First-principles data

B2 on tetragonal MoSi2(112) with Si termination / RPBE//rev-vdW-DF2 (remark: the same calculation in rev-vdW-DF2 missed its lab check) / formation energy with BH3(g) and H2(g) as reference states -0.68 eV
gaseous InMe(iPr), name: isopropyl(methyl)indium / CCSD(T)//ωB97X-D3(BJ) (remark: not checked against measurements) / ionization energy without geometry relaxation 6.58 eV / IE_ad 5.72 eV / EA (vertical) 0.97 eV / adiabatic electron affinity E_ea 1.36 eV / VDE (anion) 1.55 eV
Al3 Zr1 (space group I4/mmm, no. 139), interstitial Al, Strukturbericht D0_23 / LAK + defect scattering theory (remark: not checked against measurements; may not be converged with the cell's size; a host atom left its site as it relaxed; another form has nearly the same energy) / Δρ_0,avg/c in the dilute limit 11.5 μΩ cm per at.%
near-interface oxygen vacancy in a-ZrO2/a-Al2O3, 0.9 Å into the amorphous Al2O3 from interface 1, total charge +1, reaction: H in the O vacancy → the vacancy + H on a nearby anion / HISS + transition-state theory with a kT/h prefactor (remark: one path at one site in one model; the products have a lower arrangement; not checked against measurements) / log10 k_−1 (k_−1 in s⁻¹, reverse step, ZPE-corrected) at 125 °C 6.0 / log10 k_−1 (k_−1 in s⁻¹, reverse step, ZPE-corrected) at 400 °C 9.0
Al (space group Fm-3m, no. 225), Al vacancy at the 1/2⟨110⟩ edge dislocation line, b = 1/2⟨110⟩, line direction ⟨112⟩, slip plane (111), defect spacing of 9.8 Å along the line / PBEsol (remark: the same calculation in r2SCAN missed its lab check) / defect–dislocation interaction energy, with attraction counted as positive 0.23 eV
bare Mo(110) versus amorphous SiO2 with 4.1 OH per nm², initial uptake of bis(tert-butylimido)bis(dimethylamido)molybdenum after the inhibitor butanal (100 Pa; a layer with a one-molecule gap in each cell wherever it stays), precursor at 10 Pa / transition-state theory on optB88-vdW//r2SCAN+rVV10 (no better than guessing on published processes) (remark: r2SCAN+rVV10 missed its lab check on sticking probabilities; first steps on ideal surfaces, not a film's selectivity; one patch of a glass that a learned potential made; the slab has a lower form; this approach missed its lab check on selectivity; uptake on Mo(110) may be too low; uptake on SiO2 may be too high) / log10 of the relative uptake rate on Mo(110) versus SiO2 at 150 °C -59.4 / log10 of the relative uptake rate on Mo(110) versus SiO2 at 250 °C -50.2 / log10 of the relative uptake rate on Mo(110) versus SiO2 at 350 °C -43.9
gaseous ZnCl(OSiH3)⁺, doublet, cation of: chloro(siloxo)zinc / ωB97X-D3(BJ) / zero-point energy 0.733 eV / highest harmonic vibrational frequency 2341 cm^-1
gas-phase reaction Hf(MeCp)2Me(OMe) + HF → Hf(MeCp)2F(OMe) + CH4 / PBE0-D3(BJ) / heat of reaction at 298 K (ΔH, negative if exothermic) -199.7 kJ/mol / ΔS(298 K, 1 bar) for the reaction 2 J/(mol K)